formula; system; functional; remark; energy required for desorption of the etch product [eV]
fluorinated alpha-Al2O3(0001), 10.2 F/nm²; reaction Al(HCOO)2* + F* → Al vacancy + AlF(HCOO)2(g) at a top Al atom (originally bonded to 3 F and 3 O), in a rebuilt form of the surface, 1.37 nm² cell; RPBE//r2SCAN+rVV10; "not checked against measurements; the starting site has a lower form; the surface has many rebuilt forms, and lower ones may exist"; 3.43